Compound; Space group; Theory; Remark; ΔEf [eV/atom]
Sn2InN; R3m; DFT (LDA); doubtful: it includes the strain energy of another functional's geometry; 0.14